Q: What does LC-ωPBE-D3(BJ)/SMD//B3LYP-D4 give for the Si–H hydrolysis step for Si(SiH₃)(OH)₂-H in water, facilitated by H₃PO₄ (silicon cluster model) (3 further explicit waters, etchant at 1 mol/L, associative path) (remark: this method missed its lab check; in ωB97M-V/SMD it lies below a neighboring minimum, so is no barrier from that side)?
A: The activation free energy ΔG‡ from the isolated reactants to TS1 at 25 °C (H transfer with formation of the Si-O bond) is 81.9 kJ mol⁻¹.